At the PBEsol, for one domain at 0 K level, Na3PO4 (Pmn21) shows an abs(d_33) of 11.6 pC/N. According to r2SCAN, for one domain at 0 K, Al7BN8 (P3m1) has an abs(d_33) of 4.8 pC/N. According to r2SCAN, for one domain at 0 K, BaGa2O4 (P21) has an abs(d_33) of 0.0 pC/N. At the r2SCAN, for one domain at 0 K level, LaGaN2 (Pna2_1) shows an abs(d_33) of 12.9 pC/N.